Simulation summary

Calculations on YScIn2N4 [R3m] (-2% uniaxial strain along [0001]) with DFT-HSE06 yield a computed min. direct gap of 2.616 eV.
With DFT-r2SCAN, we obtain for AlCdAsSe [R3m] ((0001) in-plane biaxial strain of -2%) an atomic volume of 24.7 Å^3/atom.